{"formula": "corundum-type divanadium trioxide(0001)", "sg": "R3̄c", "case": "film thickness 9.6 Å", "xc": "AM05", "work function Φ [eV]": 2.80, "expt.": "V2O3 (R-3c): work function = 4.9 eV (photoemission spectroscopy)"}
{"formula": "Pd₄Au₃Ag₂In₃(010)", "sg": "Imm2", "case": "film thickness 18.9 Å", "xc": "DFT (r2SCAN)", "work function Φ [eV]": 4.41}
{"formula": "Ta₂CN(112̄0)", "sg": "P3m1", "case": "film thickness 4.8 Å", "xc": "DFT (LDA)", "average DOS within approximately ±0.2 eV of the Fermi level [states/eV per atom]": 0.395}
{"formula": "carborundum(101̄0)", "sg": "P6₃/mmc", "case": "film thickness 4.9 Å", "xc": "DFT-PBEsol", "E_surf [J/m2]": 2.90, "expt.": "SiC (phase not stated): mean surface energy = 2.8 J/m² (ceramic)"}